Calculated properties

Task: estimate the GGA-PBEsol result for Al segregated to the Σ3 (112)[1-10] coherent twin STGB in body-centred cubic Mo (1.37 solutes per nm² of boundary) (remark: the same calculation in r2SCAN missed its lab check; the solute's site lies off the boundary plane).
Answer: minimum segregation energy over all sites, relative to the most stable bulk Mo site (negative if bound) 0.01 eV